* 4H-carborundum (space group P6_3mc), sulfur-fluorine pair (S_C–F_i), 4H polytype, charge +1, on the C site with 4 Si at 1.88 to 1.90 Å, atom: Si with 3 C at 1.87 to 1.88 Å, 1 F at 1.91 Å and 1 S at 2.25 Å, 1.9 Å from the defect: PBEsol ΔSCF on r²SCAN geometries (remark: such values missed their lab check; the frozen core may make Si's shifts 10 to 20% too large) core-level Si 2p binding-energy shift (relative to the same site in the perfect crystal) 1.02 eV, core-level Si 2p binding-energy shift (relative to the mean over Si's sites in the perfect crystal) 1.05 eV